{"compound": "H_O in low-density a-InGaZnO₄ (5.53 g/cm³)", "system": "charge state +1, H bonded to two In atoms (1.81 and 2.08 Å), closest O 2.61 Å away from H", "method": "r2SCAN", "remark": "a learned potential made the glass; this method's wavenumbers just missed their lab check", "ω_max of H (harmonic) [cm^-1]": 1522, "net Bader charge of H [e]": -0.43}
{"compound": "a-In-Ga-Zn-O (In:Ga:Zn = 3:1:2) containing an H_i defect", "system": "charge state -1, H bonded to two Zn atoms (1.64 and 1.79 Å), closest O 2.77 Å away from H", "method": "r2SCAN", "remark": "a learned potential made the glass; this method's wavenumbers just missed their lab check", "ω_max of H (harmonic) [cm^-1]": 1488, "net Bader charge of H [e]": -0.42}
{"compound": "one H substituting for O in amorphous In-Ga-Zn oxide (In:Ga:Zn = 1:1:4)", "system": "q = +1, H bound to 3 Zn at 1.69/1.81/1.84 Å, closest H···O contact 2.67 Å", "method": "r2SCAN", "remark": "a learned potential made the glass; this method's wavenumbers just missed their lab check", "ω_max of H (harmonic) [cm^-1]": 1376, "net Bader charge of H [e]": -0.46}
{"compound": "an O vacancy holding one H in amorphous In-Ga-Zn oxide (In:Ga:Zn = 5:1:3)", "system": "charge +1, with H bonded to In at 1.95 Å, In at 2.05 Å, In at 2.19 Å, and 2.69 Å from the nearest O", "method": "r2SCAN", "remark": "a learned potential made the glass; this method's wavenumbers just missed their lab check", "ω_max of H (harmonic) [cm^-1]": 1210, "net Bader charge of H [e]": -0.48}
{"compound": "interstitial H in amorphous Ga-Zn oxide (Ga:Zn = 5:1)", "system": "charge -1, with H bonded to Ga at 1.55 Å, Zn at 2.23 Å, and 2.51 Å from the nearest O", "method": "r2SCAN", "remark": "a learned potential made the glass; this method's wavenumbers just missed their lab check", "ω_max of H (harmonic) [cm^-1]": 1980, "net Bader charge of H [e]": -0.42}
{"compound": "interstitial H in amorphous In-Ga-Zn oxide (In:Ga:Zn = 3:2:1)", "system": "charge -1, with H bonded to Zn at 1.81 Å, In at 1.88 Å, and 2.38 Å from the nearest O", "method": "r2SCAN", "remark": "a learned potential made the glass; this method's wavenumbers just missed their lab check", "ω_max of H (harmonic) [cm^-1]": 1410, "net Bader charge of H [e]": -0.42}
{"compound": "O vacancy capturing one H in amorphous In-Ga-O (In:Ga = 3:1)", "system": "q = +1, d(H–Ga) = 1.62 Å, d(H–In) = 2.01 Å, d_min(H···O) = 2.75 Å", "method": "r2SCAN", "remark": "a learned potential made the glass; this method's wavenumbers just missed their lab check", "ω_max of H (harmonic) [cm^-1]": 1705, "net Bader charge of H [e]": -0.45}
{"compound": "O vacancy capturing one H in amorphous Ga-Zn-O (Ga:Zn = 1:1)", "system": "q = -1, d(H–Ga) = 1.64 Å, d(H–Zn) = 1.72 Å, d_min(H···O) = 2.44 Å", "method": "r2SCAN", "remark": "a learned potential made the glass; this method's wavenumbers just missed their lab check", "ω_max of H (harmonic) [cm^-1]": 1786, "net Bader charge of H [e]": -0.46}